Calculated properties

Compound; Symmetry; Case; Method; Result
Sc3AlB4N2; R-3m; spin-orbit: if heavy; r2SCAN meta-GGA; line resistivity at 8 nm linewidth and 300 K (square cross-section, r2SCAN with any spin-orbit coupling correction) 35.0 micro-ohm cm
Zr2V2C3; C2/m, no. 12; -; r2SCAN meta-GGA; "line resistivity at 8 nm linewidth and 300 K (square cross-section, r2SCAN with any spin-orbit coupling correction) 67.7 micro-ohm cm; Drude transport lifetime τtr at room temperature 16.3 fs; phonon contribution to the resistivity at 77 K from Ziman's formula with the r2SCAN functional and any spin-orbit coupling (SOC) correction 2.84 micro-ohm cm; unscreened plasma frequency ωp from the r²SCAN functional 2.84 eV; relative increase in electron-phonon resistivity with temperature at room temperature in r²SCAN (spin-orbit correction included, if any) 0.456 % per K; ρ_max/ρ_min over directions (r2SCAN, SOC-corrected where applicable) 1.97"
antifluorite Rh2As; -; -; r2SCAN meta-GGA; "line resistivity at 8 nm linewidth and 300 K (square cross-section, r2SCAN with any spin-orbit coupling correction) 17.9 micro-ohm cm; Drude transport lifetime τtr at room temperature 27.1 fs; phonon contribution to the resistivity at 77 K from Ziman's formula with the r2SCAN functional and any spin-orbit coupling (SOC) correction 0.68 micro-ohm cm; unscreened plasma frequency ωp from the r²SCAN functional 6.31 eV; relative increase in electron-phonon resistivity with temperature at room temperature in r²SCAN (spin-orbit correction included, if any) 0.364 % per K; ρ_max/ρ_min over directions (r2SCAN, SOC-corrected where applicable) 1.00"
orthorhombic chromium monoboride; -; spin-orbit: if heavy; r2SCAN meta-GGA; line resistivity at 8 nm linewidth and 300 K (square cross-section, r2SCAN with any spin-orbit coupling correction) 15.4 micro-ohm cm